Task: estimate the r²SCAN+rVV10 result for stannite Cu$_2$BeSnSe$_4$ (I$\bar{4}$2m).
Answer: volume 21 Å³ per atom

Task: estimate the HSE06 result for Mg$_4$Al$_3$Cr$_4$SbS$_{16}$ (P2/m).
Answer: crystal density 3.12 g/cm^3 and energy relative to the most stable decomposition products 33 meV per atom

Q: What does r2SCAN give for the (1 3 1) surface plane of Mn$_5$FeCo$_6$ (Cmmm)?
A: The surface energy is 2.4 J/m2.

Task: estimate the r2SCAN result for the (111) surface of KNaLaNbO5 (P4/nmm).
Answer: surface energy 0.7 J/m2

Task: estimate the r2SCAN result for Ca$_3$Pb$_2$O$_7$ (Cmc2$_1$).
Answer: total magnetic moment per atom 0.0 Bohr magnetons per atom

Task: estimate the r2SCAN result for chalcopyrite InGaP2 (I-42d).
Answer: K$_0$ 77 GPa

Task: estimate the LDA result for the (2 0 1) surface plane of Th$_5$Pd$_2$ (C2/c).
Answer: work function φ 3.6 eV

Q: What does HSE06 give for NaSr$_7$Ag$_8$(AsO$_4$)$_8$ (Cm)?
A: The crystal density is 5.14 g/cm^3 and the energy relative to the most stable decomposition products is 30 meV per atom.

Q: What does r2SCAN give for neutral V$_{\mathrm{Pt}}$ in Na$_2$Pt$_3$In (R$\bar{3}$m)?
A: The net magnetic moment of the vacancy supercell relative to the pristine supercell is 0.00 μB.

Q: What does r2SCAN give for the (0 0 1) surface plane of WPd$_3$ (I4/mmm)?
A: The work function φ is 4.1 eV.

Task: estimate the r2SCAN result for B2 SmZn.
Answer: crystal density 7.56 g/cm^3, energy relative to the most stable decomposition products -16 meV per atom and electronic DOS g(E$_F$) 1.10 per eV per atom

Q: What does r2SCAN give for Al$_{72}$PoO$_{71}$N$_{24}$ (Cm)?
A: The crystal density is 3.89 g/cm^3, the energy relative to the most stable decomposition products is 114 meV per atom and the cohesive energy of the solid is 6.12 eV/atom.

Q: What does r2SCAN give for Sc3CoC4 (Immm) (face: (1 1 2))?
A: The E$_{surf}$ of the energetically most favourable (112) termination is 1.67 J/m2 and the (112) work function for the energetically most favorable termination is 3.28 eV.

Q: What does HSE06 give for Ac2S3 (Pnma)?
A: The calculated minimum direct energy gap is 2.14 eV and the calculated E$_g$ (with SOC) is 2.07 eV.

Q: What does the study of adsorption in HSE06+D4 (starting from r²SCAN's structures) give for the (11$\bar{2}$1) surface plane of LaNi$_2$Rh$_3$ (P6/mmm)?
A: The adsorption energy ΔE_O calculated with HSE06+D4 is -0.74 eV, the adsorption energy ΔE_N calculated with HSE06+D4 is -0.98 eV and the HSE06-D4 adsorption energy of N relative to that of O is -0.24 eV.

Task: estimate the r2SCAN result for K$_3$BiO$_4$ (P2/c).
Answer: total magnetic moment per atom 0.0 Bohr magnetons per atom

Q: What does r²SCAN+rVV10 give for CsIn2Br3 (Pmc21)?
A: The total magnetic moment per atom is 0.0 Bohr magnetons per atom.

Q: What does r²SCAN+rVV10 give for KPd3Te4 (Fmm2)?
A: The enthalpy of formation is -0.5 eV/atom.

Q: What does r²SCAN+rVV10 give for Ti4SiN3 (P63/mmc)?
A: The K$_0$ is 236 GPa.

Q: What does HSE06+D3 give for As$_2$Se$_3$ (R$\bar{3}$m)?
A: The calculated band gap is 0.6 eV.
When As2Se3 (amorphous) is measured, the optical gap is 1.76 eV (Tauc plot).

Task: estimate the r2SCAN result for Ni2Ga3Ge (R3m).
Answer: K$_0$ 125 GPa

Q: What does r²SCAN+rVV10 give for AuGa$_3$(NO$_2$)$_4$(NO$_3$)$_{16}$ (C2)?
A: The K$_0$ is 18 GPa.

Task: estimate the HSE06 result for ordered CdSiSb$_{1.5}$P$_{0.5}$ (C2).
Answer: calculated minimum direct energy gap 1.05 eV and calculated E$_g$ (with SOC) 0.95 eV

Q: What does r²SCAN+rVV10 give for the (10-12) surface of ThAg2 (P6/mmm)?
A: The work function φ is 3.5 eV.